compound & symmetry & system & method & remark & energy per atom referenced to the Amm2-ordered phase with 42% unlike pairs [meV per atom] \\
\hline
As5 In8 P3 & Pm & Pm ordering, 46% unlike pairs & LAK & doubtful: it includes the strain energy of another functional's geometry & -0.455 \\